- OCH3-terminated α-cristobalite SiO2(101) (4.9 OCH3/nm²): r2SCAN on r2SCAN+rVV10 geometries out-of-plane electronic dielectric constant at the center of a thin slab 2.2
- C (No. 227), 1/6[11-2](111) slip, glide set, p-type, free carriers 2×10²⁰ /cm³: HSE06 on r2SCAN geometries (remark: not checked against measurements) unstable stacking-fault energy, relaxed only along the normal 6085 mJ/m², GSFE at full slip (normal relaxation only) 312 mJ/m²
- InGaZnO4 quenched into the amorphous state at 3 K ps⁻¹, O atom (bonded to 1 In, 1 Ga and 1 Zn at 1.80 to 2.10 Å), quenched, defect-free, sample ID 7: r2SCAN (remark: such values missed their lab check; a learned potential made the glass) C_Q (e²qQ/h) of ¹⁷O 5.62 MHz, quadrupolar asymmetry parameter ηQ 0.58
- ZnO (P63mc), slip by 1/3[2-1-10] on (0001), in the shuffle set: LDA on r2SCAN geometries (remark: not checked against measurements) unstable stacking fault energy γ_usf with in-plane relaxation also allowed 1063 mJ/m²
- dissociation of C3H6 into CH3CHCH and H in the gas phase, parent molecule: propene: PBE0-D3(BJ)//ωB97X-D3(BJ) (remark: not checked against measurements) BDE(0 K) 4.59 eV
- vapor-phase RuI(CO) splitting into neutral RuI and CO fragments: r2SCAN-D4//ωB97X-D3(BJ) (remark: not checked against measurements; a ground state's spin is unsure) BDE(0 K) 2.24 eV
- aqueous cleavage of the Si-Si bond of SiH(OSiH3)2-SiH3 (a cluster model of silicon's native oxide) by F⁻, microsolvated by 3 extra waters, 1 mol/L etchant, associative route: LC-ωPBE-D3(BJ)/SMD//B3LYP-D4 (remark: this method missed its lab check) TS4 Gibbs energy ΔG referenced to the separate reactants at 25 °C (transfer of hydrogen) 70.2 kJ mol⁻¹, ΔG(separated reactants → product complex) at 25 °C -71.9 kJ mol⁻¹
- amorphous Ga2O3, O atom (neighbours Ga at 1.90 Å (which has 4 O), Ga at 1.91 Å (4 O), Ga at 1.96 Å (5 O); 2.48 Å from the defect) at an O vacancy (charge +2; the missing O was bonded to 3 Ga; nearest metals Ga at 2.3 Å, Ga at 2.4 Å, Ga at 2.7 Å, Ga at 3.0 Å and Ga at 3.3 Å), 1 eV broadening, energy scale calibrated to ZnO's measured peak: LAK with a full core hole on r2SCAN geometries (remark: such values missed their lab check; a learned potential made the glass) X-ray absorption onset E_onset at the O K edge (0.25 Mb criterion) 532.40 eV, spectral centroid Ec of the oxygen K-edge absorption in the range 528 to 548 eV 538.67 eV, 1st peak energy in O K-XANES (of 2 peaks) 533.5 eV, energy position of oxygen K-edge XANES peak 2 of 2 540.3 eV
- (100)-oriented 180° domain wall in tetragonal PbTiO3, +2% in-plane biaxial strain, polar axis out of plane: PBEsol (remark: not checked against measurements) difference in polarization between the domains on either side of the wall 168.2 μC/cm2
- amorphous Al2O3 with 7.2 OH/nm², MoO2Cl2 adsorbed on a full inhibitor layer of dichlorodimethylsilane (bound by SiMe2Cl2 + H* → SiC2H6Cl* + HCl; 3.6 per nm²), in-plane cell area 1.11 nm²: rev-vdW-DF2//r2SCAN+rVV10 (remark: not checked against measurements; one patch of a glass that a learned potential made; the slab has a lower form) molecular adsorption energy (negative if bound) -0.38 eV
- Ag_5 cluster on the clean GaAs(110) surface, most stable three-dimensional or standing geometry: r2SCAN+rVV10 smallest Ag-Ag separation within the cluster 2.66 Å, shortest distance to a surface As atom 2.50 Å, overall charge state of the cluster from Bader charge analysis 0.15 e, sum of the Hirshfeld spin moments of the cluster atoms 0.5 Bohr magnetons, binding energy of the cluster to the surface, relative to the free cluster in the same frozen geometry (positive if bound) 5.14 eV
- polar orthorhombic HfO2 (space group 29) with cation-site Ba at 3.12% and compensating O vacancies on 1.56% of the O sublattice, (001)-oriented film at -2% epitaxial strain, biaxial, one Hf31BaO63 special quasirandom structure, uniform switching through the t-phase: r2SCAN+rVV10 (remark: the tetragonal structure is distorted) mean displacement of the anion sublattice relative to the cation sublattice 0.549 Å, effective charge per anion over the polarisation reversal path -2.02 e